Calculated properties

reaction AlI2(g) + e⁻ → AlI⁺(g) + I(g) + 2e⁻ by PBE0-D3(BJ)//ωB97X-D3(BJ) (remark: not checked against measurements) => thermochemical threshold energy at 0 K 10.47 eV
gas-phase dissociative ionization e⁻ + AuCl(PMe3) → Au(PMe3) + Cl⁺ + 2 e⁻ by PBE0-D3(BJ)//ωB97X-D3(BJ) (remark: not checked against measurements) => thermochemical threshold energy at 0 K 17.62 eV
the gas-phase dissociative ionization e⁻ + NH2OH → H2NO + H⁺ + 2 e⁻, parent molecule: hydroxylamine by ωB97M-V//ωB97X-D3(BJ) => thermochemical threshold energy at 0 K 16.60 eV
gas-phase electron-impact dissociative ionization RuI + e⁻ → Ru⁺ + I + 2e⁻ by PBE0-D3(BJ)//ωB97X-D3(BJ) (remark: not checked against measurements; includes a large, rough spin-orbit shift; an atom's spin-orbit lowering may be too small) => thermochemical threshold energy at 0 K 9.89 eV
SiCl(OH)⁺ + OH⁻ channel in the electron-impact ion-pair dissociation of gas-phase SiCl(OH)2 by PBE0-D3(BJ)//ωB97X-D3(BJ) (remark: not checked against measurements) => thermochemical threshold energy at 0 K 11.16 eV
dissociation of an isolated IrF3(NH2) molecule into IrF2(NH2) and F⁻ upon capture of a free electron by CCSD(T)//ωB97X-D3(BJ) (remark: not checked against measurements) => thermochemical threshold energy at 0 K 0.13 eV
gas-phase dissociative electron attachment e⁻ + TiMeF2 → TiMeF⁻ + F by PBE0-D3(BJ)//ωB97X-D3(BJ) (remark: not checked against measurements) => thermochemical threshold energy at 0 K 5.68 eV
gas-phase dissociative electron attachment e⁻ + Mn(MeCp)(CO) → Mn(MeCp)⁻ + CO by r2SCAN-D4//ωB97X-D3(BJ) (remark: not checked against measurements) => thermochemical threshold energy at 0 K 0.80 eV
the gas-phase dissociative electron attachment e⁻ + Sn(OH)(Me-amd) → Sn(Me-amd)⁻ (rearranged) + OH, Me-amd: N,N'-dimethylacetamidinato by B2GP-PLYP-D3(BJ)//ωB97X-D3(BJ) (remark: not checked against measurements; a ground state's spin is unsure) => thermochemical threshold energy at 0 K 3.88 eV
gas-phase EI fragmentation pathway SiF3O + e⁻ → SiOF2 + F⁺ + 2e⁻ by CCSD(T)//ωB97X-D3(BJ) (remark: not checked against measurements) => thermochemical threshold energy at 0 K 21.53 eV
e + GaF2(OH) → OH + GaF2+ + 2e (dissociative ionization, gas phase) by r2SCAN-D4//ωB97X-D3(BJ) (remark: not checked against measurements) => thermochemical threshold energy at 0 K 13.45 eV
the gas-phase dissociative electron attachment e⁻ + Zr(NH2)2(NMe2) → Zr(NH2)2 + NMe2⁻ by ωB97M-V//ωB97X-D3(BJ) (remark: not checked against measurements; a ground state's spin is unsure; spin-contaminated) => thermochemical threshold energy at 0 K 3.49 eV